First-principles data

the reaction [Ni(H2O)6]²⁺ + C3H2O4²⁻ ⇌ [Ni(C3H2O4)(H2O)4] + 2 H2O in aqueous solution (ligand, in any protonation state: malonate) was studied in PBE0-D3(BJ)/SMD//B3LYP-D4 with 12 explicit outer waters (remark: the same calculation in ωB97M-V/SMD missed its lab check; the method's mean absolute error on like measurements is 2.2 log units), where its log10 of the complex formation constant at 25 °C equals 7.7.
the ligand exchange reaction [Cr(H2O)6]³⁺ + C2H3O2⁻ → [Cr(C2H3O2)(H2O)5]²⁺ + H2O in water (ligand, in any protonation state: acetate) was studied in ωB97M-V/SMD//B3LYP-D4 with no outer waters (remark: this method missed its lab check; the method's mean absolute error on like measurements is 8.1 log units), where its log10 of the complex formation constant at 25 °C equals 15.3 and its Δ_rG° at 25 °C equals -87.3 kJ mol⁻¹.